Simulation summary

HSE06+SOC gives n-type carriers in PbSe₂ (space group I4/mcm) a thermoelectric power (TEP) at 300 K with doping of 1e+18 per cubic centimetre of -47 μV/K, a thermoelectric power (TEP) at 300 K with doping of 1e+19 per cubic centimetre of -70 μV/K and a thermoelectric power (TEP) at 300 K with doping of 1e+20 per cubic centimetre of -45 μV/K.

HSE06+SOC predicts that n-type carriers in LaInTe₂ (space group Amm2) has a thermoelectric power (TEP) at 300 K with doping of 1e+18 per cubic centimetre of -426 μV/K, a thermoelectric power (TEP) at 300 K with doping of 1e+19 per cubic centimetre of -231 μV/K, a thermoelectric power (TEP) at 300 K with doping of 1e+20 per cubic centimetre of -78 μV/K and a thermoelectric power (TEP) at 300 K with doping of 1e+21 per cubic centimetre of -32 μV/K.

r2SCAN+SOC gives n-type carriers in 6H-CdI₂ (space group P3̄m1) a thermoelectric power (TEP) at 300 K with doping of 1e+18 per cubic centimetre of -526 μV/K, a thermoelectric power (TEP) at 300 K with doping of 1e+19 per cubic centimetre of -328 μV/K and a thermoelectric power (TEP) at 300 K with doping of 1e+21 per cubic centimetre of -37 μV/K.

HSE06+SOC predicts that electrons in MgHgSi2As4 (space group I-4) has a thermoelectric power (TEP) at 300 K with doping of 1e+18 per cubic centimetre of -234 μV/K, a thermoelectric power (TEP) at 300 K with doping of 1e+19 per cubic centimetre of -103 μV/K and a thermoelectric power (TEP) at 300 K with doping of 1e+20 per cubic centimetre of -56 μV/K.

r2SCAN+SOC gives p-type conduction in Sr₂CdWO₆ (space group P2₁/c) a thermoelectric power (TEP) at 300 K with doping of 1e+18 per cubic centimetre of 691 μV/K, a thermoelectric power (TEP) at 300 K with doping of 1e+19 per cubic centimetre of 496 μV/K, a thermoelectric power (TEP) at 300 K with doping of 1e+20 per cubic centimetre of 317 μV/K and a thermoelectric power (TEP) at 300 K with doping of 1e+21 per cubic centimetre of 167 μV/K.

HSE06+SOC gives p-type conduction in InAlS₃ (space group Cmc2₁) a thermoelectric power (TEP) at 300 K with doping of 1e+18 per cubic centimetre of 590 μV/K, a thermoelectric power (TEP) at 300 K with doping of 1e+19 per cubic centimetre of 393 μV/K, a thermoelectric power (TEP) at 300 K with doping of 1e+20 per cubic centimetre of 208 μV/K and a thermoelectric power (TEP) at 300 K with doping of 1e+21 per cubic centimetre of 79 μV/K.

HSE06+SOC gives n-type carriers in CuGaCOCl₄ (space group P1̄) a thermoelectric power (TEP) at 300 K with doping of 1e+18 per cubic centimetre of -602 μV/K, a thermoelectric power (TEP) at 300 K with doping of 1e+19 per cubic centimetre of -405 μV/K, a thermoelectric power (TEP) at 300 K with doping of 1e+20 per cubic centimetre of -218 μV/K and a thermoelectric power (TEP) at 300 K with doping of 1e+21 per cubic centimetre of -72 μV/K.

r2SCAN+SOC predicts that p-type conduction in B₂CS (space group I4̄2d) has a thermoelectric power (TEP) at 300 K with doping of 1e+18 per cubic centimetre of 470 μV/K, a thermoelectric power (TEP) at 300 K with doping of 1e+19 per cubic centimetre of 277 μV/K, a thermoelectric power (TEP) at 300 K with doping of 1e+20 per cubic centimetre of 110 μV/K and a thermoelectric power (TEP) at 300 K with doping of 1e+21 per cubic centimetre of 37 μV/K.

r2SCAN+SOC predicts that n-type carriers in Rb₅InPb₈ (space group R3̄m) (remark: The undoped crystal's own electrons and holes change the coefficient by 10 μV/K or more up to 10¹⁹ per cm³ at 600 K and up to 10²⁰ at 900 K, and the second set's often at heavier doping and lower temperature too. Those values, of which some even have their sign reversed, hang on the gap, and on giving electrons and holes the same relaxation time. r2SCAN usually makes a gap too narrow. HSE06 gives these bands a gap of 0.51 eV) has a thermoelectric power (TEP) at 300 K with doping of 1e+18 per cubic centimetre of -506 μV/K, a thermoelectric power (TEP) at 300 K with doping of 1e+19 per cubic centimetre of -314 μV/K, a thermoelectric power (TEP) at 300 K with doping of 1e+20 per cubic centimetre of -153 μV/K and a thermoelectric power (TEP) at 300 K with doping of 1e+21 per cubic centimetre of -29 μV/K.

HSE06+SOC gives p-type conduction in Na₅H₇Se₄O₁₈ (space group P1̄) (remark: The holes are so heavy that they may hop rather than move in bands, which the calculation assumes) a thermoelectric power (TEP) at 300 K with doping of 1e+18 per cubic centimetre of 780 μV/K, a thermoelectric power (TEP) at 300 K with doping of 1e+19 per cubic centimetre of 581 μV/K, a thermoelectric power (TEP) at 300 K with doping of 1e+20 per cubic centimetre of 383 μV/K and a thermoelectric power (TEP) at 300 K with doping of 1e+21 per cubic centimetre of 181 μV/K.

r2SCAN+SOC gives n-type carriers in HfTi₂Pd₄Sb₄ (space group I4̄2m) (remark: The undoped crystal's own electrons and holes change the coefficient by 10 μV/K or more up to 10¹⁸ per cm³ at 600 K and up to 10¹⁹ at 900 K, and the second set's often at heavier doping and lower temperature too. Those values, of which some even have their sign reversed, hang on the gap, and on giving electrons and holes the same relaxation time) a thermoelectric power (TEP) at 300 K with doping of 1e+18 per cubic centimetre of -626 μV/K, a thermoelectric power (TEP) at 300 K with doping of 1e+19 per cubic centimetre of -429 μV/K, a thermoelectric power (TEP) at 300 K with doping of 1e+20 per cubic centimetre of -240 μV/K and a thermoelectric power (TEP) at 300 K with doping of 1e+21 per cubic centimetre of -94 μV/K.

HSE06+SOC gives holes in BaZnSi3O8 (space group P-1) (remark: The holes are so heavy that they may hop rather than move in bands, which the calculation assumes) a thermoelectric power (TEP) at 300 K with doping of 1e+18 per cubic centimetre of 750 μV/K, a thermoelectric power (TEP) at 300 K with doping of 1e+19 per cubic centimetre of 552 μV/K, a thermoelectric power (TEP) at 300 K with doping of 1e+20 per cubic centimetre of 354 μV/K and a thermoelectric power (TEP) at 300 K with doping of 1e+21 per cubic centimetre of 159 μV/K.

r2SCAN+SOC gives p-type conduction in BaInTaO₅ (space group C2/c) a thermoelectric power (TEP) at 300 K with doping of 1e+18 per cubic centimetre of 700 μV/K, a thermoelectric power (TEP) at 300 K with doping of 1e+19 per cubic centimetre of 502 μV/K, a thermoelectric power (TEP) at 300 K with doping of 1e+20 per cubic centimetre of 304 μV/K and a thermoelectric power (TEP) at 300 K with doping of 1e+21 per cubic centimetre of 114 μV/K.

HSE06+SOC gives p-type conduction in ZnC₂S₂O₆F₆ (space group R3̄) a thermoelectric power (TEP) at 300 K with doping of 1e+18 per cubic centimetre of 750 μV/K, a thermoelectric power (TEP) at 300 K with doping of 1e+19 per cubic centimetre of 552 μV/K, a thermoelectric power (TEP) at 300 K with doping of 1e+20 per cubic centimetre of 353 μV/K and a thermoelectric power (TEP) at 300 K with doping of 1e+21 per cubic centimetre of 152 μV/K.

HSE06+SOC predicts that p-type conduction in GaNbO₄ (space group Pnc2) has a thermoelectric power (TEP) at 300 K with doping of 1e+18 per cubic centimetre of 685 μV/K, a thermoelectric power (TEP) at 300 K with doping of 1e+19 per cubic centimetre of 487 μV/K, a thermoelectric power (TEP) at 300 K with doping of 1e+20 per cubic centimetre of 289 μV/K and a thermoelectric power (TEP) at 300 K with doping of 1e+21 per cubic centimetre of 99 μV/K.

HSE06+SOC gives p-type conduction in Ag₂Al₂GeO₆ (space group C2/m) a thermoelectric power (TEP) at 300 K with doping of 1e+18 per cubic centimetre of 651 μV/K, a thermoelectric power (TEP) at 300 K with doping of 1e+19 per cubic centimetre of 453 μV/K, a thermoelectric power (TEP) at 300 K with doping of 1e+20 per cubic centimetre of 257 μV/K and a thermoelectric power (TEP) at 300 K with doping of 1e+21 per cubic centimetre of 81 μV/K.